First-principles data

- Ag3V (#221): r²SCAN energy of formation 0.26 eV per atom
- Cl3Pu (#194): GGA-PBEsol energy of formation -1.92 eV per atom [observed: Cl3Pu (hexagonal, P63/m): formation enthalpy -230 kcal/mol]
- GaAl4AsSb4 (R3m): GGA-PBEsol energy of formation -0.13 eV per atom
- BaPtZn3 (#221): SG4 energy of formation -0.35 eV per atom
- PbSeTe3Zn3 (#38): LDA (remark: doubtful: it includes the strain energy of another functional's geometry) energy of formation -0.23 eV per atom
- MgZn5Se6 (R32): r²SCAN energy of formation -0.79 eV per atom
- Al3Bi2P (#123): LDA (remark: doubtful: it includes the strain energy of another functional's geometry) energy of formation 0.14 eV per atom
- Hf2AuAs4 (P-4m2): PET-MAD-S 1.6 (machine-learned potential) energy of formation -0.64 eV per atom
- MoNbS4 (#187): LDA energy of formation -1.16 eV per atom
- Ga2MnS2Se2 (#1): HSE06 energy of formation -0.88 eV per atom
- AlSiZr6 (#187): r²SCAN energy of formation -0.34 eV per atom
- Ag2HfS8Y2Zr (#12): HSE06 energy of formation -1.64 eV per atom